HSE06 predicts that Sc substituting for Ga adjacent to a Ga-site vacancy in α-GaN (lowest-energy configuration for each charge state) (remark: not checked against measurements) has a (-1/-2) charge transition level above the VBM at -1.5% hydrostatic volume change of 1.851 eV, a (-1/-2) charge transition level above the VBM at +1.5% hydrostatic volume change of 1.831 eV, a (-1/-2) charge transition level above the VBM at -2% biaxial strain in the (001) plane of 1.834 eV, a (-1/-2) charge transition level above the VBM at +2% biaxial strain in the (001) plane of 1.713 eV, a defect level E(-1/-2) − E_v in the most stable orientation, uniaxially stressed along [100] to -1% strain of 1.794 eV and a defect level E(-1/-2) − E_v in the most stable orientation, uniaxially stressed along [100] to +1% strain of 1.795 eV.

HSE06 gives P substituting for Si adjacent to P substituting for Si in hafnon (HfO4Si) (charge -1, spin 1/2, about C1 symmetry, nucleus: O with 1 P at 1.58 Å and 2 Hf at 2.17 to 2.35 Å, 3.15 Å from the atom with the most spin) (remark: this charge is never the stable one) a ¹⁷O A-tensor eigenvalue of smallest magnitude of -14.5 MHz, a principal component of A(¹⁷O) with the second-largest magnitude of -14.7 MHz, an oxygen-17 hyperfine interaction tensor eigenvalue farthest from zero of -23.7 MHz and a core-polarisation term of the isotropic ¹⁷O HFCC of 1.97 MHz.

HSE06 predicts that Ca substituting for La adjacent to the H interstitial in rhombohedral AlLaO3 [R-3c] (lowest-energy configuration for each charge state) (remark: rough, as the host's stress is far from linear; not checked against measurements) has an algebraically smallest eigenvalue of P_ij, the elastic dipole tensor, in the 0 charge state (positive if the crystal expands) of -2.3 eV, an intermediate principal elastic dipole component, charge 0 (sign convention: positive = expansive) of 2.8 eV and a largest principal value of the elastic dipole tensor in charge state 0 (positive for lattice expansion) of 3.7 eV.

HSE06 at r2SCAN's lattice gives interstitial O in bixbyite In2O3 [Ia-3] (charge -2, C3 symmetry, local vibrational mode: the highest of 3, 2-fold degenerate) (remark: its lab check passed, but had no case like this) an ω_harm (80-site cell, 1 k-point) of 707 cm⁻¹.

HISS gives interstitial O near the interface of amorphous Al2O3 on monolayer MoS2 (5.5 Å into the amorphous Al2O3 from interface 1, bonded to 2 Al + 1 O at charge +1, bonded to 3 Al at charge -2, Fermi level at the VBM of monolayer MoS2, against O2 molecules) (remark: one site in one model; not checked against measurements) an E_f (q = +1) of 0.30 eV and an E_f (q = 0) of 0.49 eV.

RPBE on rescaled r2SCAN geometries gives the bound C–vacancy pair, with the vacancy on the Hf site, in hexagonal B2Hf [P6/mmm] (C with 3 B in its coordination shell, host B pushed out of the lattice sites) (remark: not checked against measurements) an interstitial C–vacancy binding energy without zero-point correction (positive = attractive) of 1.09 eV and a C–vacancy binding energy (relative to interstitial C, positive for attraction, with r2SCAN ZPE correction) of 1.14 eV.

r²SCAN gives an O atom (bonded to 3 In and 1 Zn; 3.70 Å from the defect) at interstitial H (charge -1; as a hydroxyl; nearest metals Ga at 2.6 Å, In at 2.7 Å, In at 2.7 Å, Zn at 2.8 Å and Zn at 2.8 Å) in amorphous mixed oxide of indium, gallium and zinc in the atomic proportions 3:1:2 (remark: such values missed their lab check; a learned potential made the glass; metals trap two of the electrons, and in HSE06 such forms are almost never as stable as charge +1; includes a lasting rearrangement of the glass) a C_Q(¹⁷O) of 2.81 MHz and a η_Q of 0.43.

PBEsol on HSE06 geometries gives a Si dangling bond (backed by two Ge and one O) with added OH (charge 0; 0.4 Å into the amorphous SiO2 from the Si0.75Ge0.25/SiO2 interface at the channel's lower face; nearest its centre are O at 0.5 Å, H at 1.0 Å and Si at 1.3 Å) in a stack of HfO2/SiO2/Si0.75Ge0.25(001) (channel strained to Si) (remark: atoms' shifts narrowly missed their lab check; one small model of the interface; the alloy is an ordered stand-in) a defect-induced initial-state Si 2p CLS of a single atom at 3.7 Å from the centre of the defect of 0.10 eV, a defect-induced initial-state Si 2p CLS of a single atom at 3.9 Å from the centre of the defect of 0.00 eV, a defect-induced initial-state Si 2p CLS of a single atom at 4.0 Å from the centre of the defect of 0.11 eV, an initial-state ΔBE(O 1s) due to the defect (avg. of 2 atoms, 4.0 Å from defect center) of 0.03 eV, a defect-induced initial-state O 1s CLS of a single atom at 4.1 Å from the centre of the defect of -0.03 eV and a defect-induced initial-state Si 2p CLS of a single atom at 4.1 Å from the centre of the defect of 0.04 eV.

HSE06 predicts that Sr substituting for Hf in ferroelectric orthorhombic HfO2 (charge -1, spin 1/2, about C1 symmetry, nucleus: Hf with 7 O at 2.02 to 2.24 Å, 2.08 Å from the atom with the most spin) (remark: this charge is never the stable one; the electron may be partly the host's own) has a ∫(ρ↑ − ρ↓) dV over the atom's Voronoi cell of -0.013 electrons, a site-projected net spin of s character (PAW sphere) of -0.001 electrons, a p-orbital spin population in the atom's PAW sphere of -0.001 electrons and a d-orbital spin population in the atom's PAW sphere of -0.013 electrons.

rev-vdW-DF2 predicts that the reaction ScCp2Cl* → ScCpCl* + (Cp)* on Al/Sc-terminated Al3Sc(111) precovered with 10.3 Sc per nm² (slab area 2.03 × 10⁻¹⁴ cm² per cell) (remark: this method missed its lab check on clean surfaces' barriers; the program warned about an electronic state; an adsorbed state may be short-lived; it may split as it lands; DFT didn't follow the whole path) has an activation energy from the adsorbed reactant of 0.40 eV.

r²SCAN predicts that Zn diffusion along the Σ17 (410)[001] symmetric tilt grain boundary in fcc Cu (remark: this method missed its lab check; may depend on the cell's width) has an activation energy difference relative to bulk diffusion, along the easiest direction of -1.25 eV and a Q_gb,min − Q_bulk + E_seg of -1.44 eV.

HSE06 gives a substitutional Be impurity adjacent to a substitutional Be impurity in cubic diamond (C) (lowest-energy configuration for each charge state) a shift of the defect formation energy on -1.5% hydrostatic volume change, q = -1, Fermi level pinned at the valence band maximum of 298 meV, a shift of the defect formation energy on +1.5% hydrostatic volume change, q = -1, Fermi level pinned at the valence band maximum of -303 meV, a strain-induced change in formation energy of the defect in charge state -1 with the Fermi level at the valence band maximum, most favourable orientation, (001) biaxial strain of -2% of 417 meV, a strain-induced change in formation energy of the defect in charge state -1 with the Fermi level at the valence band maximum, most favourable orientation, (001) biaxial strain of +2% of -1066 meV, a strain-induced shift in formation energy for the lowest-energy defect orientation, uniaxial stress along [110], -1% strain, q = -1, E_F = E_VBM of 1 meV and a strain-induced shift in formation energy for the lowest-energy defect orientation, uniaxial stress along [110], +1% strain, q = -1, E_F = E_VBM of -366 meV.

LAK on r2SCAN geometries gives S-doped GaAlAs2 (P-4m2, 3.12% of As sites substituted, 6.8×10²⁰ cm⁻³) (neutral dopants arranged periodically in an ordered alloy, fixed undoped r2SCAN cell, without spin-orbit interaction) (remark: the same calculation in HSE06 missed its lab check; the sampled k-points may miss some valleys) a Fermi energy referenced to the VBM of 2.206 eV, a blue shift of the absorption edge of 0.257 eV, an optical (conductivity) effective mass of electrons of 0.361 m₀ and an unscreened plasma energy ħω_p of 1.62 eV.

HISS predicts that a Si dangling bond (backed by three O) with added S near the interface of SiO2 on Si0.75Ge0.25(110) strained to Si (4.3 Å into the amorphous SiO2 from interface 2) (remark: one site in one model; shallow levels aren't counted; a lower structure may be missing) has a stable charge state at the VBM of Si0.75Ge0.25 of 0.00 e and a lowest-energy charge state with the Fermi level at the Si0.75Ge0.25 CBM of -1 e.

harmonic transition-state theory on RPBE//rev-vdW-DF2 predicts that bond scission in MoOBr* yielding MoBr* + O* on hexagonal MoSi2(10-11) terminated by Si atoms has a lg(k_fwd/s⁻¹) at 200 °C of 11.6, a lg(k_fwd/s⁻¹) at 300 °C of 11.8, a lg(k_fwd/s⁻¹) at 400 °C of 12.0 and a base-10 logarithm of the per-site reverse rate constant in s⁻¹ at 300 °C and unit coverages of 8.4.

RPBE on rescaled r2SCAN geometries predicts that a free-standing (001) slab, 0.73 nm thick, of orthorhombic HfSi2 [Cmcm] (thickness of 4 atomic planes) has a Fermi-level DOS per atom of 0.376 states/(eV atom).

RPBE//rev-vdW-DF2 gives the reaction H2* + Cl* → HCl* + H* on Si-terminated PtSi(011) (axes b < a < c) precovered with 6.3 Cl per nm² (1.58 nm² cell) (remark: the layer rearranges into a higher form than its reference, and a lower one may exist) an energy barrier measured from the isolated adsorbed reactants of 1.10 eV.

r2SCAN molecular dynamics predicts that a PKA on the Ga sublattice of cubic GaSb [F-43m] (struck atom coordinated to 4 Sb, 144 atoms per cell, 0 K, momentum transfer along [-1 1 0.2], 43° off the direction to a bonded atom, Ga lying 4.3 Å downrange at a lateral offset of 0.6 Å) (remark: not checked against measurements) has a displacement threshold T_d for residual damage of any type of 7.24 eV and a threshold displacement energy for Frenkel pair formation (not necessarily involving the struck atom) of 7.24 eV.

r2SCAN on HSE06 geometries gives Si substituting for In adjacent to a P-site vacancy in zinc-blende InP [F-43m] (q = +1, S = 1/2, approximate Cs symmetry) a total net spin on indium atoms of 0.17 electrons, a total net spin on phosphorus atoms of 0.31 electrons and a total net spin on silicon atoms of 0.52 electrons.

rev-vdW-DF2 predicts that a single chlorine adatom on a free-standing 2H-WSe2 monolayer compressed biaxially by 2% has a stable charge state at midgap Fermi level of -1 e.

PBEsol predicts that Pt_3 on bare Si(100)-p(2×2) featuring buckled surface dimers, no passivation (lowest-energy configuration found, surface reaction allowed) (remark: the same calculation in r2SCAN+rVV10 missed its lab check; an atom lies within the surface; it reacts with the surface, and a lower structure may well be missing) has a cluster binding energy per atom vs. separated adatoms on the surface (positive = bound) of 0.24 eV.

optB88-vdW//rev-vdW-DF2 gives MoOCl3* on H-precovered Mo(110), 10.7 H nm⁻² (slab area 1.12 × 10⁻¹⁴ cm² per cell) (remark: the same calculation in rev-vdW-DF2 missed its lab check on clean surfaces; it may split as it lands) an adsorption energy E_ads (negative = bound) of -4.24 eV.

RPBE//rev-vdW-DF2 predicts that CH2CCHN* dissociating to CH2CCN* + H* on Al/Cu-terminated θ-CuAl2(101) (remark: not checked against measurements; the surface itself rearranges) has a ΔE_rxn (species adsorbed separately) of 0.37 eV.

RPBE//r2SCAN+rVV10 predicts that the reaction S-H* + AlMe3 → S-AlMe2* + CH4 (first ligand exchange) on zinc-blende ZnS(110), with one H2S for each top Zn, a third of them split into SH and H (slab model with a 1.22 nm² lateral cell) (remark: r2SCAN+rVV10 missed its lab check on barriers; the reference surface relaxed to a lower form) has an activation barrier relative to the adsorbed state of 0.33 eV, a ΔE‡ measured from the infinitely separated reactants of 0.22 eV and an energy barrier of the reverse surface reaction, from adsorbed products of 2.02 eV.

HSE06 ΔSCF on r2SCAN geometries predicts that a Ga atom (neighbours O at 1.82, 1.87 and 1.89 Å; H at 1.61 Å; nearest metal Ga at 2.75 Å; 1.61 Å from the defect) at an O vacancy holding one H (charge +1; as H on metal; the missing O was bonded to 1 Ga and 3 Zn; nearest metals Ga at 1.8 Å, Zn at 2.1 Å, Zn at 2.6 Å, Zn at 2.8 Å and Ga at 3.2 Å) in amorphous gallium zinc oxide with an atomic Ga:Zn ratio of 1:5 (remark: not checked against measurements; a learned potential made the glass; without the cell's charged background, about 0.2 eV higher per unit of positive charge) has a ΔBE(Ga 2p) relative to the Ga mean in the defect-free film of 0.70 eV.

PBEsol ΔSCF on r2SCAN+rVV10 geometries predicts that an I atom (bonded to Si, and to 2 Co of the surface; one of 2 alike) of intact adsorbed SiH2I2 on bare Co(0001) (coverage 1.19 per nm²) (remark: not checked against measurements; at best metastable, as a reacted form is lower) has an I 3d5/2 binding energy shift relative to I bonded to Si in gas-phase SiH2I2 (work function of the adsorbate-free surface added) of -0.94 eV.

r2SCAN molecular dynamics gives the recoil ejection of SiH from the surface of β-Si3N4(0001) with 6.0 Si–H bonds and 6.0 NH groups per nm² (one run with SiH recoiling as a unit at an initial 19.9 eV along the outward normal, bound to the surface by 3 Si–N bonds, its Si starting 1.16 Å below the uppermost atom, 1.50 nm² supercell at 0 K) (remark: may be off, as the trajectory didn't conserve energy well) an increase in potential energy at t = 4.74 fs of 2.39 eV, an increase in potential energy at t = 9.6 fs of 6.11 eV, an increase in potential energy at t = 15.49 fs of 9.65 eV, an increase in potential energy at t = 23.19 fs of 11.84 eV, an increase in potential energy at t = 34.41 fs of 13.30 eV and an increase in potential energy at t = 196.7 fs of 14.75 eV.

CCSD(T)//ωB97X-D3(BJ) predicts that the gas-phase dissociation ZrCl4(AsH3) → ZrCl3(AsH3) + Cl (remark: not checked against measurements) has a bond dissociation energy at 0 K of 4.75 eV.

ωB97M-V//ωB97X-D3(BJ) gives the gas-phase dissociation Ta(CH2SiMe3)Cl4⁺ → Ta(CH2SiMe3)Cl3 + Cl⁺ (remark: not checked against measurements; the ion is at best metastable) an energy of dissociation at 0 K of 7.70 eV.

RPBE + transition-state theory with a kT/h prefactor predicts that an As dangling bond with mixed Al/Ga/In back bonds (one of each) near the As-terminated In0.5Ga0.5As(001)/Al2O3 interface (1.0 Å into the In0.5Ga0.5As from interface 2, the lower As-terminated (001) face of In0.5Ga0.5As against Al2O3, total charge 0, reaction: As-H + NH3 → As-NH2 + H2) (remark: one path at one site in one model; not checked against measurements) has a lg(k_f/s⁻¹), ZPE-corrected, at 125 °C of -12.3, a lg(k_f/s⁻¹), ZPE-corrected, at 400 °C of -1.7, a log10(k_rev/s⁻¹) with zero-point energy correction at 125 °C of -1.2 and a log10(k_rev/s⁻¹) with zero-point energy correction at 400 °C of 4.8.

PBEsol + Kubo-Greenwood predicts that randomly distributed substitutional Zn on W sites in cubic W [Im-3m] (N_defects/N_sites = 6.0/100, static ions, directional average) (remark: spin-orbit coupling, which is left out, would probably raise it) has a residual electrical resistivity of 48.6 uOhm cm and a residual resistivity per unit defect concentration of 8.1 μΩ cm per % of sites.

r²SCAN gives a free-standing 1.7 nm thick (100) film of AuAl2 [Fm-3m] (11 atomic layers, both faces Al-terminated) (remark: this method missed its lab check on elements' work functions) a work function Φ of 4.40 eV.